DFT results

Compound; System; Functional; Remark; Result
HfO2(-111) (monoclinic, hydroxylated, 2.3 terminal OH nm⁻² + 2.3 bridging OH nm⁻²); "O atom (in ClOS; bonded to S, and to Hf of the surface) of reacted SOCl2 (split into ClOS (on Hf and O) and Cl (on Hf)), at a coverage of 0.76/nm²"; r²SCAN+rVV10; other products may be lower; "r(O-S) 1.47 Å; distance from adsorbate O to the bonded surface Hf atom 2.42 Å; height relative to the topmost heavy atom of the surface before adsorption 0.5 Å"
bare Si(100), with buckled dimers (p(2×2)); "O atom (bonded to S, and to Si of the surface; one of 2 alike) of intact adsorbed SO2, coverage 0.85 per nm²"; r²SCAN+rVV10; -; "r(O-S) 1.65 Å; distance from adsorbate O to the bonded surface Si atom 1.71 Å; height relative to the topmost heavy atom of the surface before adsorption 1.3 Å"
a-Si3N4 with 4.3 NH2/nm² and 4.3 NH/nm²; "O atom (in CH3O3S; bonded to S; one of 2 alike) of reacted MeSO3H (split into CH3O3S (on Si) and H (on N)), at a coverage of 0.86/nm²"; r²SCAN+rVV10; "one small patch, and a learned potential made the glass; the surface is metastable, as it has a lower form; other products may be lower"; "r(O-S) 1.43 Å; height relative to the topmost heavy atom of the surface before adsorption 1.4 Å"
gaseous methanesulfonic acid (MeSO3H); "O atom (bonded to S; one of 2 alike), isolated molecule"; r²SCAN+rVV10; -; r(O-S) 1.42 Å
Mo(110), with half a layer of O in threefold hollows (2×1); "O atom (in CH3O3S; bonded to S, and to Mo of the surface) of reacted MeSO3H (split into CH3O3S (on Mo) and H (on O)), coverage 0.89 per nm²"; r²SCAN+rVV10; other products may be lower; "r(O-S) 1.49 Å; distance from adsorbate O to the bonded surface Mo atom 2.31 Å; height relative to the topmost heavy atom of the surface before adsorption 1.0 Å"